With BEEF-vdW, we obtain for a neutral Zn self-interstitial in tetragonal Ga₃Zn₄PdLa₂ (P4̄m2, tetragonal) (periodic cell with 30 atoms) a density of states within about 0.4 eV of the Fermi level of 0.436 states/eV per atom.
With r²SCAN+rVV10, we obtain for a neutral Pd vacancy (site 4 of 7) in triclinic Ni₂Pd₁₃ (P1̄, triclinic) (periodic cell with 30 atoms) a density of states within about 0.4 eV of the Fermi level of 1.128 states/eV per atom, a spin polarisation near the Fermi level of -36.25 %, a net spin moment of the cell of 12.98 μB and a largest spin moment on one atom of 1.267 μB.